First-principles data

Task: estimate the PBEsol result for wurtzite AlN (P63mc) (at 10 GPa).
Answer: ΔV/V -4.448 %

Q: What does MACE-MPA-0 (machine-learned potential) give for YLuScAlO6 (R3)?
A: The cell volume per atom is 12.2 Å3/atom.